{"formula": "rhombohedral CdZn4Se2Te3", "sg": "R3m, no. 160", "case": "+2% [1-100] uniaxial strain, lateral dimensions fixed", "xc": "GGA-PBEsol", "elastic strain energy [meV atom⁻¹]": 2.726, "axial stress under uniaxial loading (tensile positive) [GPa]": 1.608}
{"formula": "trigonal Cd5SnS4Te2", "sg": "P3m1, no. 156", "xc": "r²SCAN", "average volume per atom [Å³ per atom]": 29.8}
{"formula": "wolframite indium tantalate", "case": "+4.5% [100]/[010] shear strain", "xc": "r²SCAN", "mean nearest-neighbour (NN) spacing [Å]": 1.956, "shortest In–neighbor distance in the first coordination shell [Å]": 2.104, "distance from indium to the furthest atom in its first coordination sphere [Å]": 2.301}
{"formula": "orthorhombic Ti3Zn2In", "sg": "Cmmm, no. 65", "xc": "HSE", "computed energy band gap [eV]": 0.00}
{"formula": "HgCdSe2", "sg": "R3m", "xc": "TASK", "computed energy band gap [eV]": 0.50}
{"formula": "TaNi5", "sg": "F-43m", "case": "+2.4% uniaxial strain along [111], other dimensions held", "xc": "MVS", "electronic density of states near the Fermi level (within about 0.2 eV) [states/eV per atom]": 0.784}
{"formula": "RhAsSe", "sg": "P213", "xc": "GGA-PBEsol", "static ε_r": 26.2}
{"formula": "Na2TlPSe4", "sg": "I-42m", "xc": "AK13", "remark": "doubtful", "hole effective mass (harmonic mean over directions) [m₀]": 1.857}
{"formula": "trigonal SrCa2S3", "sg": "P-3m1, no. 164", "xc": "HSE06+BSE", "refractive index n at 589 nm with electron-hole interaction": 2.376}
{"formula": "Rb2MgCl2Br2", "sg": "I4/mmm", "xc": "GGA-PBEsol", "frequency of the lowest Γ-point optical mode (negative values denote imaginary frequencies) [cm^-1]": 47.22, "mean electronic dielectric constant ε_∞": 2.867, "zero-frequency electronic refractive index (directional average)": 1.693, "extraordinary minus ordinary refractive index": 0.007}
{"formula": "rhombohedral Mg2RuGa3", "sg": "R-3m, no. 166", "case": "(0001) biaxial strain, ε = -3%", "xc": "WC", "average volume per atom [Å³ per atom]": 15.8}
{"formula": "Cd4SnSe5", "sg": "I4/mmm", "xc": "GGA-PBEsol", "average volume per atom [Å³ per atom]": 23.0}